Calculated properties

[ωB97M-V/SMD//B3LYP-D4 with no outer waters] aqueous [ReO₂(O₂)(OH)(H₂O)] complex, roughly octahedral, singlet, ligand bound by 2 O; ligand, in any protonation state: peroxide: lowest Wiberg bond order from Re to the ligand's O = 0.56, highest Wiberg bond order from Re to the ligand's O = 0.76, lowest rhenium–oxido Wiberg bond order = 1.57, Re–O(oxo) Wiberg bond order (max.) = 1.69, Re-OH bond order (Wiberg) = 0.81, rhenium–water Wiberg bond order (WBO) = 0.16